Calculated properties

Compound  System  Functional  Remark  net dipole moment [D]
gaseous Ni(Me-amd)(SiH3)  Me-amd: N,N'-dimethylacetamidinate  ωB97X-D3(BJ)  -  3.89
gaseous S(NEt2)2  name: bis(diethylamido)sulfur  ωB97M-V without VV10//ωB97X-D3(BJ)  -  1.75
gaseous Pt(MeCp)(CH3)2(NH2)  -  ωB97X-D3(BJ)  -  1.46
gaseous ScCl2F  -  ωB97X-D3(BJ)  -  0.47
gaseous Cu(C2H5)(hfac)I  hfac: hexafluoroacetylacetonate  ωB97X-D3(BJ)  a species has a lower, rearranged form  3.15
gaseous Nb(CH3O)4(HCOO)  -  ωB97X-D3(BJ)  -  0.61
gaseous La(NMe2)3  name: tris(dimethylamido)lanthanum  ωB97M-V without VV10//ωB97X-D3(BJ)  -  0.25
gaseous W(GeH2Br)Br4  -  ωB97X-D3(BJ)  -  2.24
gaseous Ta(OH)4Br  -  ωB97X-D3(BJ)  -  1.32
gaseous OsO3(SiH2ClO)Cl  -  ωB97X-D3(BJ)  -  0.89
gaseous Ta(CH3CH2O)I4  -  ωB97X-D3(BJ)  -  4.28
gaseous Rh(CH3S)(CO)4  -  ωB97X-D3(BJ)  -  2.26
gaseous Pt(acac)2(NH2)2  acac: acetylacetonate  ωB97X-D3(BJ)  -  1.95
gaseous Hf(CH3C(O)O)F3  -  ωB97X-D3(BJ)  -  4.50
gaseous MoH2CpI(CO)2  -  ωB97X-D3(BJ)  -  5.76
gaseous Ta((CH3)3CN)(N(CH3)2)2(SiCl3)  -  ωB97X-D3(BJ)  -  5.31